Calculations on a Ga dangling bond (backed by three N) with added S near the interface of SiO2 on the polar faces of GaN (0.7 Å into the GaN from interface 1, the Ga face, (0001), of GaN against SiO2) with HISS (remark: one site in one model; shallow levels aren't counted; a lower structure may be missing; the passivant also bonds to other atoms; the passivant doesn't stay bonded at the defect; the defect moves or rebonds away from this site; its rebonding leaves an atom further out short of a bond; its depth differs with its charge) yield a thermodynamically stable charge state for EF at the GaN valence band maximum of 5 e and an equilibrium charge state with EF at the conduction band edge of GaN of -1 e.
Calculations on an N vacancy near the interface of a Si3N4 layer on the polar faces of GaN (interface 2, GaN (000-1) (N face)/amorphous Si3N4, d = 2.2 Å into the Si3N4, site bonded to 3 Si atoms) with HISS (remark: one site in one model; shallow levels aren't counted; a nearby site is lower; a lower state of another sort isn't counted; its rebonding leaves an atom further out short of a bond) yield a thermodynamically stable charge state for EF at the GaN valence band maximum of 3 e and an equilibrium charge state with EF at the conduction band edge of GaN of 0.00 e.